Within r2SCAN, YPd3Al2 [P63/mmc] (remark: metallic, and in good metals electrons carry most of the heat) is found to have a B/G of 2.22, a longitudinal acoustic velocity of 5.21 km/s, a S-wave velocity V_S of 2.76 km/s, an average elastic wave velocity v_m of 3.09 km/s, a θ_D of 356 K and a lower limit of lattice thermal conductivity of 0.90 W m-1 K-1.
C₁₂H₁₀Cl₂N₄Zn [C2/c] was studied in r2SCAN+rVV10, where its B/G equals 4.35, its longitudinal acoustic velocity equals 3.75 km/s, its S-wave velocity V_S equals 1.57 km/s, its average elastic wave velocity v_m equals 1.78 km/s, its θ_D equals 236 K and its lower limit of lattice thermal conductivity equals 0.76 W m-1 K-1.
Within r2SCAN+U, SrNiTeO₆ [P312] is found to have a B/G of 2.04, a longitudinal acoustic velocity of 5.97 km/s, a S-wave velocity V_S of 3.25 km/s, an average elastic wave velocity v_m of 3.63 km/s, a θ_D of 457 K and a lower limit of lattice thermal conductivity of 1.2 W m-1 K-1.
Ba2Mg3H10 [C2/m] was studied in r2SCAN, where its B/G equals 1.47, its longitudinal acoustic velocity equals 5.03 km/s, its S-wave velocity V_S equals 3.00 km/s, its average elastic wave velocity v_m equals 3.33 km/s, its θ_D equals 425 K and its lower limit of lattice thermal conductivity equals 1.1 W m-1 K-1.
Within r2SCAN, NiSn [P6/mmm] (remark: metallic, and in good metals electrons carry most of the heat) is found to have a B/G of 2.44, a longitudinal acoustic velocity of 4.73 km/s, a S-wave velocity V_S of 2.43 km/s, an average elastic wave velocity v_m of 2.72 km/s, a θ_D of 315 K and a lower limit of lattice thermal conductivity of 0.81 W m-1 K-1.
Within r2SCAN, CaCu(CO₃)₂ [P1̄] is found to have a B/G of 2.26, a longitudinal acoustic velocity of 6.19 km/s, a S-wave velocity V_S of 3.26 km/s, an average elastic wave velocity v_m of 3.65 km/s, a θ_D of 491 K and a lower limit of lattice thermal conductivity of 1.4 W m-1 K-1.
Zr6Al7 [R-3m] was studied in r2SCAN (remark: metallic, and in good metals electrons carry most of the heat), where its B/G equals 1.28, its longitudinal acoustic velocity equals 6.86 km/s, its S-wave velocity V_S equals 4.24 km/s, its average elastic wave velocity v_m equals 4.67 km/s, its θ_D equals 524 K and its lower limit of lattice thermal conductivity equals 1.2 W m-1 K-1.
Within r2SCAN, magnesium carbonate (MgCO₃) [Pnma] is found to have a B/G of 1.86, a longitudinal acoustic velocity of 8.10 km/s, a S-wave velocity V_S of 4.53 km/s, an average elastic wave velocity v_m of 5.04 km/s, a θ_D of 707 K and a lower limit of lattice thermal conductivity of 2.1 W m-1 K-1. Measurements on MgCO3 (R-3c) find a Debye temperature of 746.8 K (single crystal, 298 K, from elastic constants, Hill average from single-crystal elastic constants, ultrasonic pulse). Measurements on MgCO3 (calcite type, R-3c) find a transverse speed of sound of 4.751 km/s (298 K, Hill average from measured single-crystal stiffnesses, ultrasonic pulse). Measurements on MgCO3 (magnesite, R-3c) find a longitudinal speed of sound of 8.2 km/s.
wolframite InTaO4 [P2/c] was studied in r2SCAN, where its B/G equals 2.50, its longitudinal acoustic velocity equals 5.95 km/s, its S-wave velocity V_S equals 3.04 km/s, its average elastic wave velocity v_m equals 3.41 km/s, its θ_D equals 442 K and its lower limit of lattice thermal conductivity equals 1.3 W m-1 K-1.
Ho₃ReO₇ [C222₁] was studied in r2SCAN, where its B/G equals 1.94, its longitudinal acoustic velocity equals 5.45 km/s, its S-wave velocity V_S equals 3.01 km/s, its average elastic wave velocity v_m equals 3.36 km/s, its θ_D equals 426 K and its lower limit of lattice thermal conductivity equals 1.2 W m-1 K-1.
Within r2SCAN+rVV10, NaEu(C₂O₄)(SO₃)·3H₂O [P1̄] is found to have a B/G of 2.32, a longitudinal acoustic velocity of 4.44 km/s, a S-wave velocity V_S of 2.32 km/s, an average elastic wave velocity v_m of 2.60 km/s, a θ_D of 353 K and a lower limit of lattice thermal conductivity of 1.1 W m-1 K-1.
Within r2SCAN, ZrNiZn₄ [Pmma] (remark: metallic, and in good metals electrons carry most of the heat) is found to have a B/G of 2.49, a longitudinal acoustic velocity of 4.96 km/s, a S-wave velocity V_S of 2.54 km/s, an average elastic wave velocity v_m of 2.84 km/s, a θ_D of 344 K and a lower limit of lattice thermal conductivity of 0.92 W m-1 K-1.